HSE06@PBE gives AlInN2 in I-42d, tetragonal (biaxially strained by +2.4% in the (001) plane) a theoretical band gap of 2.30 eV. As measured, Al0.5In0.5N (alloy, wurtzite, P63mc) has an optical gap of 2.56 eV (film, sputtered on sapphire, degenerate n-type 10^20-10^21 cm-3, Burstein-Moss shifted).
r²SCAN gives Ca2O6TiZr in P4mm, tetragonal a theoretical band gap of 3.49 eV.
GFN1-xTB (tight binding) predicts that C2GeSi3 in Cmc21, orthorhombic (remark: doubtful: it relaxed to a cell whose proportions differ from the given one's by over 8%) has a theoretical band gap of 0.00 eV.
r²SCAN gives rhombohedral BiFeO3 a theoretical band gap of 1.79 eV.
B3LYP predicts that Mg4SeTe3 in Cm, monoclinic (biaxially strained by +3% in the (001) plane) has a theoretical band gap of 3.06 eV.
GW (G₀W₀@PBEsol) predicts that GaS3Sc in P3m1, trigonal (at 0.5 GPa) has a theoretical band gap of 2.44 eV.
PBE0 predicts that CaO6Sc2Zr in P4/mmm, tetragonal has a theoretical band gap of 3.33 eV.
HSE06 predicts that C2SiTi in P63mc, hexagonal has a theoretical band gap of 1.96 eV.
HSE06 predicts that Hf3N8Sn3 in P-6, hexagonal (constrained to the Ge3Sn3N8 lattice) (remark: doubtful: a control may not isolate what it is meant to, or may not be quite as described) has a theoretical band gap of 2.41 eV.
PBE predicts that O6SnSr2Zr in P4/mmm, tetragonal (constrained to the Sr2RuSnO6 lattice) has a theoretical band gap of 3.36 eV.
PBE0@PBE gives MoO6W in P4cc, tetragonal (biaxially strained by -1% in the (100) plane) a theoretical band gap of 3.08 eV.
HSEsol predicts that cubic ScPb2TaO6 in Fm-3m has a theoretical band gap of 3.55 eV.
PBE0 gives N4Zr3 in I-43d, cubic a theoretical band gap of 3.29 eV. Measurements on N4Zr3 (cubic Th3P4 type, I-43d) find a band gap of 1.6 eV (direct; spectroscopy combined with theory, soft X-ray spectroscopy).
PBE+D3 predicts that Al8S3Se5 in Pm, monoclinic (+2.4% (001) biaxial strain, out-of-plane dimension fixed) has a theoretical band gap of 1.10 eV.
GW (G₀W₀@PBE) gives LaO3Y in P3m1, trigonal a theoretical band gap of 5.69 eV.
HSE06@PBE predicts that LiNaO in F-43m, cubic has a theoretical band gap of 4.47 eV.